First-principles data

crystal & symmetry & case & method & ionization energy [eV] \\
\hline
(11-1) NiS6F2 surface & C2/m & outermost layer 2 S, subsurface F, from the bulk band edges & r²SCAN+rVV10 & 5.75 \\
perovskite SrHfS3 & Pnma & (010) surface, ending in S over Hf, from the bulk band edges & HSE06 & 6.93 \\
CaWF5 & C2/c & (10-2) surface, ending in F over CaWF3, from the bulk band edges & r²SCAN+U & 5.09 \\
(110) CuMg2InSe4 surface & Cm & outermost layer Cu, subsurface Se, from the bulk band edges & HSE06 & 5.58 \\
(100) half-Heusler YPdSb surface & - & outermost layer Pd, subsurface YSb, from the bulk band edges & r²SCAN & 3.69 \\
(01-12) β-sodium azide surface & - & outermost layer N, subsurface NaN, from the bulk band edges & r²SCAN & 5.47 \\
SrNi(SeO4)2 & R-3 & (10-14) surface, ending in O over O and O, from the bulk band edges & HSE06 & 8.78 \\
KNaCuSi4O10 & P-1 & (010) surface, ending in O over O, from the bulk band edges & r²SCAN & 5.13 \\